DFT results

MnFe6 in C2/m, monoclinic by SevenNet-0 (machine-learned potential) → shear modulus (Hill average) 55.76 GPa, Young's modulus (Hill average) 146.0 GPa, Poisson's ratio (Hill average) 0.309, longitudinal speed of sound in a polycrystal 4.940 km/s, transverse speed of sound in a polycrystal 2.596 km/s, elastic Debye temperature 386.5 K
Fe3Co2, (0001) thin film, ~8 Å slab cut parallel to {111} of the cubic parent structure, with Mn occupying the outermost Co sites by DFT (r2SCAN) → net moment 2.92 μB per atom
ZnSiN2 (zinc silicon nitride) in R3m, rhombohedral by DFT (PBE) → elastic constant C13 80.69 GPa, elastic constant C33 341.0 GPa, elastic constant C44 75.39 GPa
HfZrO4 in Pc, (010) surface, 10.5 Å film by hybrid DFT (HSE06) (remark: doubtful: the cells may differ in a second way, such as a distortion that only some of them made, so their differences needn't come from the stated change) → calculated smallest direct gap 5.513 eV
TiNb2TaC4 in P2/m, monoclinic, Nb(Ta) (q = 0), supercell of 32 atoms by DFT (PBE) → mean outward shift of the defect site's first shell of neighbours 0.009 Å, largest shift of a host atom 0.009 Å
ordered GaSe0.75S0.25 in Cm, monoclinic by r2SCAN+D3(BJ) → hole mass (harmonic mean over directions) 0.369 m_e
antifluorite dimagnesium plumbide (110), 14.7 Å thick layer by DFT (PBE) → density of states within about 0.2 eV of the Fermi level 0.055 states/eV per atom
Sn3MgO4 in Amm2, orthorhombic, two-dimensional structure, number of layers: 2 by PBE+D3(BJ) (remark: doubtful) → mean electron mass 0.70 electron masses
L11 CuNi (11-20), 8.7 Å thick layer by DFT (PBEsol) → calculated band gap 0.00 eV
ordered Si1.5Ge0.5C (100) in C2, monoclinic, 10.2 Å thick layer by PW91 → electron affinity 4.64 eV
zinc-blende GaAs in F-43m, (110) surface, 14.2 Å film by HSE06@PBE → electron affinity 3.90 eV [experiment: electron affinity 4.07 eV (single crystal, (110) face, photoelectric threshold minus gap)]
alpha-quartz GeO2 in P3121, neutral O vacancy, 27-atom cell, Ge-rich by DFT (LDA) (remark: doubtful: it includes the strain energy of another functional's geometry) → defect formation energy 0.77 eV
C16 Zr2Rh (101), 6.3 Å thick layer by DFT (r2SCAN) → calculated band gap 0.00 eV [experiment: bulk Zr2Rh (I4/mcm): band gap 0 eV (a metal, no gap)]
KCl (muriate of potash) in Immm, orthorhombic, V(Cl) (q = 0), 32-atom supercell at -1% (110) epitaxial strain by HSE06@PBE → calculated widest gap near the Fermi level 4.970 eV, calculated gap between filled and empty levels 0.666 eV, net spin moment of the cell 1 μB, largest spin moment on one atom 0.007 μB [experiment: undoped KCl (phase not stated): band gap 8.5 eV (77 K)]
ordered Sn0.5Ge0.5Te (110) in P4/mmm, tetragonal, 9.2 Å thick layer by WC (remark: doubtful) → work function 4.07 eV
TbYAl8 in Imm2, orthorhombic by DFT (r2SCAN) → net moment 0.59 μB per atom